DFT results

compound & space group & system & theory & remark & result \\
\hline
zinc metaarsenite (ZnAs$_2$O$_4$) & P2$_1$/c & - & r²SCAN & - & formation enthalpy -1.40 eV per atom \\
double perovskite La$_2$MgGeO$_6$ & - & - & HSE & - & calculated band-gap energy 5.99 eV \\
actinium(III) iodide (AcI$_3$) & P6$_3$/m & (23$\bar{5}$0)-oriented surface & r2SCAN+rVV10 & - & surface energy 0.20 J/m2 \\
Ag2HgSnSe2S2 & C2 & - & G0W0 with spin-orbit coupling & - & calculated band-gap energy 0.54 eV \\
CaYSi2Te6 & R3 & (0001) surface & r2SCAN+rVV10 & - & surface energy 0.16 J/m2 \\
ZrCuGe(101) surface & Pnma & - & r²SCAN & - & surface energy 1.79 J/m2 \\
LiCo3O6 & C2/m & - & r²SCAN & - & net magnetic moment μ 0.00 μ_B/atom \\
MoIrPt$_7$(133) surface & Fmm2 & - & LDA & - & surface energy 2.26 J/m2 \\
SrMgSi & Pnma & - & r²SCAN & - & G-modulus 36 GPa; elastic modulus 85 GPa \\
KTi3Mo10S26 & P-6 & - & r²SCAN & the magnetic order is undecided & maximum atomic magnetic moment μ$_{max}$ 0.33 μ_B; μ_0M_s 0.04 T; spin polarization ratio at the Fermi energy (absolute value) 25 %; energy gain of the FM state over the most stable alternative spin configuration -1 meV per magnetic atom \\
CuCo$_2$PdTe$_6$ & P$\bar{3}$1m & - & r²SCAN & - & average volume per atom 22.0 A^3/atom \\
HfON & P-3m1 & - & r²SCAN & - & formation enthalpy -2.25 eV per atom \\
ordered Mg$_{0.125}$Zn$_{0.875}$Se & F$\bar{4}$3m & - & r2SCAN+rVV10 & - & mass density 5.05 g/cm^3; signed distance to the hull of all other phases (positive above) 12 meV/atom; E$_{coh}$ 3.10 eV per atom \\
thallium triborate (TlB$_3$O$_5$) & P2$_1$2$_1$2$_1$ & - & G₀W₀@r2SCAN (with r2SCAN's spin-orbit coupling added) & - & minimum vertical band gap from one-shot GW with spin-orbit coupling 6.75 eV; calculated direct QP gap minus fundamental QP gap (G_0W_0, SOC included) 0.21 eV \\
Nd$_3$Ru$_4$Ge$_{13}$ & Pm$\bar{3}$n & - & r²SCAN & - & G-modulus 59 GPa; elastic modulus 152 GPa \\
ScH$_2$I & P$\bar{3}$m1 & - & an optimally tuned hybrid (PBE-based) & - & tuned fraction of short-range exact exchange 25.0 %; Wannier spread Ω of the orbital used for tuning 1.82 Å² \\